TASK gives Ag3P (Pm-3m) an average electron effective mass of 0.30 mₑ.
PBEsol+D3 predicts that ordered RbMg0.5Cd0.5F3 (Fm-3m) has an average electron effective mass of 0.49 mₑ.
GAM gives Hf2ZrTiO8 (C2/m) (+1.5% biaxial strain in the (001) plane) (remark: doubtful) an average electron effective mass of 1.28 mₑ.
MVS gives Tl2SrZn2S4 (C2/m) an average electron effective mass of 0.42 mₑ.
r2SCAN+D3(BJ)-ATM predicts that C10H12As2O4 (P-1) has an average electron effective mass of 1.71 mₑ.
PBEsol gives CaBPO5 (P3121) an average electron effective mass of 0.52 mₑ.
AM05 predicts that BaSrInVO6 (F-43m) has an average electron effective mass of 2.08 mₑ.
PBEsol gives Al6GaP4As3 (R3m) (+0.8% equibiaxial strain in (0001)) an average electron effective mass of 0.34 mₑ.
HSE06 predicts that BaTiO3 (Amm2) (+3% shear strain between [010] and [100]) has an average electron effective mass of 0.80 mₑ. Experimentally, unstrained BaTiO3 (phase not stated) has an electron mass of 10 m_e (smallest effective mass, slightly oxygen-deficient).
PBEsol predicts that ScGaO3 (R-3c) has an average electron effective mass of 1.39 mₑ.
r2SCAN predicts that Rb4BeAsP (R3m) (same cell size and shape as Cs4BeAsP) has an average electron effective mass of 0.29 mₑ.
r2SCAN gives BaSiO3 (Pm-3m) (same cell size and shape as SrSiO3) an average electron effective mass of 0.32 mₑ.
HSE12 predicts that GaSiO3 (P-31m) has an average electron effective mass of 0.40 mₑ.
PBEsol gives HgIn2PbI3Cl (P1) (P1 ordering, 40% unlike pairs) (remark: doubtful) an average electron effective mass of 0.32 mₑ.
WC predicts that Pb4Hg3S6Se (R3m) has an average electron effective mass of 0.13 mₑ.
GAM predicts that CsMg3ZnPAs2 (Pmm2) (-1.5% equibiaxial strain in (010), other strain components zero) has an average electron effective mass of 0.23 mₑ.